Simulation summary

Cu2H (C2/m) by r2SCAN => density of states within about 0.4 eV of the Fermi level 0.155 states/eV per atom
CaCuP (P6₃/mmc), neutral Cu-on-P antisite defect, 24-atom supercell by PBEsol => density of states within about 0.4 eV of the Fermi level 0.243 states/eV per atom
FeLiP (P4/nmm), Se-for-P substitution, 1 in every 8 substituted by PBE => density of states within about 0.4 eV of the Fermi level 0.469 states/eV per atom
Ni₂Pd (P3̄m1), neutral Pd vacancy, 27-atom supercell by PBE => density of states within about 0.4 eV of the Fermi level 1.528 states/eV per atom, spin polarisation near the Fermi level -65.70 %, net spin moment of the cell 15.4 μB, largest spin moment on one atom 0.806 μB